Simulation summary

| formula | functional | work of separation [J/m²] | shortest distance across [Å] | interface dipole [eV] |
|---|---|---|---|---|
| tetragonal Sr₃Ti₂O₇ (001) deposited on tetragonal AlInAs₂ (001) [zincblende (100)] | r2SCAN+rVV10 | 0.85 | 2.14 | -3.08 |